2H-YCuO₂ in P6₃/mmc, +2.4% [11-20]/[1-100] shear strain / r2SCAN meta-GGA / lowest zone-center optical phonon frequency (negative if imaginary) 38.30 cm-1 / average electronic part of the relative permittivity 4.639 / long-wavelength refractive index n∞ averaged over polarisation directions 2.154